Calculated properties

With scalar-relativistic ωB97M-V, we obtain for a single gas-phase pair of neutral Pt and Pb atoms (lowest-lying state found, measured from the free-atom dissociation limit) (remark: not checked against measurements; lacks spin-orbit coupling, which matters here) a pair interaction energy at an interatomic distance of 1.2 Å of 160.7 eV, a pair interaction energy at an interatomic distance of 1.3 Å of 104.4 eV, a pair interaction energy at an interatomic distance of 1.4 Å of 67.69 eV, a pair interaction energy at an interatomic distance of 1.5 Å of 42.96 eV, a pair interaction energy at an interatomic distance of 1.6 Å of 26.09 eV and a pair interaction energy at an interatomic distance of 1.8 Å of 7.741 eV. Calculations on a single gas-phase pair of neutral Be and Cs atoms (lowest-lying state found, measured from the free-atom dissociation limit) with scalar-relativistic Hartree-Fock (remark: not checked against measurements) yield a pair interaction energy at an interatomic distance of 0.125 Å of 10009.8 eV, a pair interaction energy at an interatomic distance of 0.15 Å of 7316.8 eV, a pair interaction energy at an interatomic distance of 0.2 Å of 4302.5 eV, a pair interaction energy at an interatomic distance of 0.25 Å of 2702.7 eV, a pair interaction energy at an interatomic distance of 0.3 Å of 1791.3 eV and a pair interaction energy at an interatomic distance of 0.35 Å of 1251.0 eV. With scalar-relativistic PBE0, we obtain for an isolated pair of neutral Be and O atoms (lowest electronic state found, relative to the separate atoms) (remark: not checked against measurements) a pair interaction energy at an interatomic distance of 0.05 Å of 6743.8 eV, a pair interaction energy at an interatomic distance of 0.07 Å of 4336.5 eV, a pair interaction energy at an interatomic distance of 0.1 Å of 2627.2 eV, a pair interaction energy at an interatomic distance of 0.125 Å of 1870.9 eV, a pair interaction energy at an interatomic distance of 0.15 Å of 1386.7 eV and a pair interaction energy at an interatomic distance of 0.2 Å of 818.0 eV. With scalar-relativistic ωB97M-V, we obtain for a single gas-phase pair of neutral Cl and Co atoms (lowest-lying state found, measured from the free-atom dissociation limit) (remark: not checked against measurements) a pair interaction energy at an interatomic distance of 1.8 Å of -2.654 eV.